First-principles data

Zn15Ni13Mn2O30(OH)2 (No. 8) was studied in r²SCAN+U, where its bulk modulus B equals 183 GPa. CdMnHf2O7 (No. 63) was studied in r2SCAN meta-GGA, where its bulk modulus B equals 209 GPa.